Simulation summary

r²SCAN+rVV10 run on C2H6 adsorbed at the bare (101) facet of anatase-phase TiO2, associative (non-dissociative) adsorption at 0.86 nm⁻² finished: shortest bond from adsorbate H to surface Ti = 2.51 Å, largest change in C-H bond length on adsorption = 0.007 Å, largest change in C-C bond length on adsorption = -0.001 Å
r²SCAN ΔSCF on r²SCAN+rVV10 geometries run on non-crystalline Al2O3 carrying 7.2 OH per nm² of surface, N atom (bonded to H, N and C; donating an H bond to O) of intact adsorbed benzotriazole, coverage = 0.90/nm2 (remark: not checked against measurements; one small patch, and a learned potential made the glass; the surface is metastable, as it has a lower form) finished: core-level N 1s binding-energy shift (relative to N bonded to H, C and N in gaseous benzotriazole) = -0.56 eV, initial-state part of the N 1s shift (relative to N bonded to H, C and N in gaseous benzotriazole) = 0.51 eV, final-state (screening) part of the N 1s shift (relative to N bonded to H, C and N in gaseous benzotriazole) = -1.07 eV